DFT results

Sc4Ge3 (space group I-43d), isolated Sn solute atom by DFT-r2SCAN → heat of solution of tin on the germanium sublattice -0.32 eV, Ge-site substitutional solution enthalpy of Sn at solute saturation 0.26 eV, ΔV per Sn-for-Ge substitution 8.7 Å^3